Calculated properties

| compound | system | theory | remark | Zn 2p3/2 chemical shift referenced to the substrate's own Zn 2p3/2 line [eV] |
|---|---|---|---|---|
| amorphous InGaZnO₄ surface at a coverage of 6.9 OH per nm² | Zn atom (in C2H5Zn; bonded to C, and to 2 O of the surface) of the adsorbed product of the step O-H* + ZnEt2 → O-ZnEt* + C2H6, adsorption density 0.86 nm⁻² | HSE06 ΔSCF on r²SCAN+rVV10 geometries | its lab check passed, but had no case like this; one small patch, and a learned potential made the glass; the surface is metastable, as it has a lower form; the product may have lower forms | 0.98 |
| hydroxylated wurtzite ZnO(0001), with 5.6 bridging OH per nm² | Zn atom (in HOZn; bonded to O, and to 2 O of the surface) of the adsorbed product of the step O-ZnEt* + H2O → O-Zn(OH)* + C2H6 (earlier: ZnEt2 binds at O-H and loses Et as C2H6), coverage 0.92 per nm² | HSE06 ΔSCF on r²SCAN+rVV10 geometries | its lab check passed, but had no case like this; the slab has an unscreened polarization field; the slab's own field lowers the top's lines by roughly 0.2 eV against the substrate's; the product may have lower forms | 1.12 |